* cubic PtSbTe in P2<sub>1</sub>3, (001) facet, film 13.1 angstroms in thickness: r2SCAN+SOC (remark: doubtful: it includes the strain energy of another functional's geometry) surface energy 0.4 J/m2
* orthorhombic Zn<sub>3</sub>HgSTe<sub>3</sub> in Amm2, (010) facet, film 12.7 angstroms in thickness: DFT-r2SCAN surface energy 0.3 J/m2
* tetragonal CoTi<sub>4</sub>Zr in P4/mmm, (101) facet, film 11.4 angstroms in thickness: MACE-MPA-0 (machine-learned potential) surface energy 1.9 J/m2
* tetragonal Al<sub>2</sub>Pt<sub>5</sub>Mg in I4/mmm, (100) facet, film 10.0 angstroms in thickness: HSE12 (remark: doubtful: it includes the strain energy of another functional's geometry) surface energy 1.8 J/m2